Calculated properties

amorphous multicomponent oxide with In, Ga and Zn cations in a mole ratio of 1:2:1, Zn atom (bonded to 4 O at 1.90 to 2.00 Å), defect-free, quenched sample 3 by r2SCAN (remark: such values missed their lab check; a learned potential made the glass) -> ⁶⁷Zn quadrupolar coupling constant C_Q 17.1 MHz, asymmetry η_Q of the quadrupole coupling tensor 0.37
single W_Ru defect on a site 3.9 Å under the stepped (10-15) surface of Ru by rev-vdW-DF2 -> height of W relative to the top atomic plane of the clean surface -3.86 Å, off-site relaxation distance of tungsten 0.03 Å, distance from the tungsten atom to its nearest ruthenium neighbor 2.66 Å, W Bader charge 0.82 e, maximum host-atom displacement Δr_max 0.04 Å
amorphous multicomponent oxide with In, Ga and Zn cations in a mole ratio of 2:1:1, O atom (bonded to 2 In, 1 Ga and 1 Zn; 2.33 Å from the defect) at interstitial H (charge -1; as H on metal; nearest metals Zn at 1.5 Å, Ga at 2.1 Å, In at 2.6 Å, In at 3.2 Å and Ga at 3.5 Å) by r2SCAN (remark: such values missed their lab check; a learned potential made the glass; usually not the lowest form at this charge) -> oxygen-17 quadrupolar coupling C_Q -2.36 MHz, asymmetry η_Q of the quadrupole coupling tensor 0.36
gas-phase dissociative electron attachment e⁻ + As(tBu)Cl2 → AsCl2 + tBu⁻ by PBE0-D3(BJ)//ωB97X-D3(BJ) (remark: not checked against measurements) -> thermochemical threshold E_th(0 K) 2.59 eV
amorphous multicomponent oxide with In, Ga and Zn cations in a mole ratio of 1:3:2, In atom (bonded to 5 O at 2.09 to 2.19 Å), defect-free, quenched sample 3 by r2SCAN (remark: such values missed their lab check, which had only other elements; a learned potential made the glass) -> QCC C_Q for In-115 136 MHz, asymmetry η_Q of the quadrupole coupling tensor 0.85
dried amorphous SiO2, with strained, exposed Si and 1.4 free OH per nm², Cl atom (in C3H7Cl2Si; bonded to Si; accepting an H bond from O; one of 2 alike) of reacted Si(nPr)Cl3 (split into C3H7Cl2Si (on O) and Cl (on Si)), coverage 0.69 per nm² by r2SCAN ΔSCF on r2SCAN+rVV10 geometries (remark: not checked against measurements; one small patch, and a learned potential made the glass; the surface is metastable, as it has a lower form; other products may be lower) -> core-level Cl 2p3/2 binding-energy shift (relative to Cl bonded to Si in gaseous Si(nPr)Cl3) -0.41 eV, initial-state part of the Cl 2p3/2 shift (relative to Cl bonded to Si in gaseous Si(nPr)Cl3) 0.25 eV, final-state (screening) part of the Cl 2p3/2 shift (relative to Cl bonded to Si in gaseous Si(nPr)Cl3) -0.66 eV
Si (silicon), Pt_Si-F_i associate, charge +1, Cs but nearly C3v symmetry by HSE06 at r2SCAN's lattice (remark: further local modes may be missing) -> length of the F–Si bond at the defect center in a supercell of 64 lattice sites with single-k-point sampling 1.621 Å
polar orthorhombic (Pca21) Hf0.5Zr0.5O2 with Gd on 6.25% of the cation sites and compensating vacancies on 1.56% of the O sites, (001) film at 0% biaxial strain, one quasi-random Hf15Zr15Gd2O63 cell by r2SCAN+rVV10 (remark: not checked against measurements) -> mean static dielectric constant at fixed strain 23.1, static dielectric constant perpendicular to the film plane at constant strain 24.9, mean optical dielectric constant 4.84, ε_11^S (static, a = long axis) 20.0, constant-strain static dielectric constant, b-axis component 24.3, ε_cc(0) at fixed strain, c being the polar axis 24.9
amorphous Al2O3 with 7.2 OH per nm², full inhibitor layer of pyridine (bound by pyridine → pyridine*), 1.11 nm² cell, 0.9 molecules per nm² by transition-state theory on optB88-vdW//r2SCAN+rVV10 (remark: r2SCAN+rVV10 missed its lab check on layers' densities and losses; one more molecule would fit; one patch of a glass that a learned potential made; the slab has a lower form) -> log10 k_des (k_des in s⁻¹) for desorption of the intact molecule at 150 °C 1.0, log10 k_des (k_des in s⁻¹) for desorption of the intact molecule at 250 °C 4.1, log10 k_des (k_des in s⁻¹) for desorption of the intact molecule at 350 °C 6.2, log10 k_des (k_des in s⁻¹) for desorption of the intact molecule at 450 °C 7.7
gas-phase reaction SiCpF3 → SiCpF2 + F by ωB97M-V//PBE0-D3(BJ) -> bond strength as the dissociation enthalpy at T = 298 K 678.4 kJ mol⁻¹, ΔG (298 K, 1 bar) 634 kJ mol⁻¹, ΔG (500 K, 1 bar) 604 kJ mol⁻¹, ΔG (700 K, 1 bar) 573 kJ mol⁻¹
amorphous multicomponent oxide with In, Ga and Zn cations in a mole ratio of 10:1:1, O atom (bonded to 2 In and 2 Zn; 3.07 Å from the defect) at an O vacancy holding one H (charge -1; as H on metal; the missing O was bonded to 3 In and 1 Zn; nearest metals In at 1.7 Å, In at 2.0 Å, In at 2.3 Å, In at 3.5 Å and In at 3.9 Å) by LAK on r2SCAN geometries (remark: such values missed their lab check; a learned potential made the glass; it may ionize in a larger cell; metals trap two of the electrons, and in HSE06 such forms are almost never as stable as charge +1) -> oxygen-17 quadrupolar coupling C_Q 0.98 MHz
peroxide O-O bond arising from self-trapping of holes (net charge +2) in InGaZnO4 glass cooled at 3 K ps⁻¹ by HSE06 (relaxed in HSE06) (remark: a learned potential made the glass; not checked against measurements, and a related check on crystals missed) -> standard deviation over sites at the top of the valence band of the effective correlation energy U 0.45 eV
gaseous MoPhF5, name: pentafluoro(phenyl)molybdenum by binary-encounter-Bethe (BEB) theory on Hartree-Fock orbitals with an ωB97M-V threshold (remark: not checked against measurements; Hartree-Fock's electronic state may differ from DFT's) -> Maxwellian EII rate coefficient at kT_e = 2 eV 2.6e-16 m³/s, Maxwellian EII rate coefficient at kT_e = 3 eV 2.2e-15 m³/s, Maxwellian EII rate coefficient at kT_e = 5 eV 1.6e-14 m³/s, Maxwellian EII rate coefficient at kT_e = 10 eV 9.6e-14 m³/s
Σ5 (310)[001] symmetric tilt coincidence-site-lattice boundary in CsCl-type RuAl with P occupying the Al site, one solute atom per 0.84 nm² by RPBE (remark: not checked against measurements) -> solute binding energy at the most stable site relative to a substitutional site in bulk RuAl, negative if bound -0.59 eV
diamond (carbon), Se_C defect, in its lowest form at each charge by r2SCAN -> relaxation volume at charge +2, Fermi level at the top of the valence band 11.6 Å^3, Ω_rel for q = +2 with E_F at the conduction-band minimum 13.3 Å^3, strain derivative of the defect formation energy, dE_f/dε, for biaxial tension in the (001) plane, q = +2, E_F at the VBM -585 meV/%, ∂E_form/∂ε for [110] uniaxial loading with free lateral relaxation, tensile strain positive, charge +2, Fermi energy at the VBM -289 meV/%
cubic zinc(II) selenide, B-on-Zn substitution, N_defect = 1e20 cm^-3, charge state +1, free-carrier scattering omitted by PBEsol (partly with r2SCAN force constants) + T-matrix and Boltzmann transport (remark: the same calculation in r2SCAN missed its lab check on dopants that give free carriers; the defect's scattering is probably a little low) -> phonon thermal conductivity at 300 K with defect-induced force-constant changes but no mass difference 15.3 W/(m K)
amorphous multicomponent oxide with In, Ga and Zn cations in a mole ratio of 4:1:1, In atom (neighbours O at 2.01, 2.11, 2.12, 2.20 and 2.25 Å; nearest metal In at 3.16 Å), defect-free, quenched sample 1 by LAK ΔSCF on r2SCAN geometries (remark: not checked against measurements; a learned potential made the glass) -> ΔE_B(In 3d) with respect to the pristine-film In average 0.14 eV
Cu2O(100) with 5.6 bridging OH per nm² (a model of copper's native oxide), reaction TiCl4 → TiCl3* + Cl* (with one of the surface's OH pulled off it and onto the Ti, so that the unit has no bond to the surface), 1.43 nm² cell by HSE06-D3(BJ)//r2SCAN+rVV10 (remark: r2SCAN+rVV10 missed its lab check on barriers; includes a rearrangement of the surface) -> reaction barrier from the adsorbed state -0.02 eV
bare wurtzite ZnO(10-10), ligand transfer O* + SO2Cl2 → O-SO2Cl* + Cl*, which hands Cl to a top Zn atom (originally bonded to 3 O), 1.34 nm² cell by transition-state theory on rev-vdW-DF2//r2SCAN+rVV10 (remark: not checked against measurements) -> log10 of the pseudo-first-order rate constant in s⁻¹ per free site, from the gas at 1 Torr and 150 °C 2.4, log10 of the pseudo-first-order rate constant in s⁻¹ per free site, from the gas at 1 Torr and 250 °C 2.1, log10 of the pseudo-first-order rate constant in s⁻¹ per free site, from the gas at 1 Torr and 350 °C 1.9, log10 of the surface reaction rate constant in s⁻¹ at 150 °C, from the adsorbed state 7.8, log10 of the surface reaction rate constant in s⁻¹ at 250 °C, from the adsorbed state 8.7, log10 of the surface reaction rate constant in s⁻¹ at 350 °C, from the adsorbed state 9.2
dissociative electron capture by gaseous SOCl2 to give SOCl + Cl⁻ by B2GP-PLYP-D3(BJ)//ωB97X-D3(BJ) (remark: not checked against measurements) -> thermochemical threshold E_th(0 K) -1.42 eV
gaseous AsH2(NCO), name: (isocyanato)arsine by CCSD(T)//ωB97X-D3(BJ) (remark: not checked against measurements) -> vertical ionization energy 10.12 eV, AIE 9.63 eV, electron affinity E(optimized neutral) − E(optimized anion) 0.71 eV, vertical detachment energy of the anion 2.60 eV
He–Sc pair (neutral atoms, isolated), lowest electronic state found, spin-unrestricted by scalar-relativistic CCSD(T) (remark: unlike r2SCAN's) -> 2M_S at R = 0.6 Å 1, 2M_S at R = 0.7 Å 1
gaseous OsCl, name: osmium monochloride by ωB97M-V//ωB97X-D3(BJ) -> E(cation, optimized) − E(cation, neutral geometry) -0.01 eV, energy of the optimised anion relative to the vertically formed anion -0.24 eV
In,Ta-codoped polar orthorhombic HfO2 (Pca2₁) with 3.12% In and 3.12% Ta on the cation sites, stress-free, one quasi-random Hf30InTaO64 cell by HSE06 on r2SCAN+rVV10 geometries (remark: not checked against measurements) -> calculated energy band gap (counting any defect levels) 5.4 eV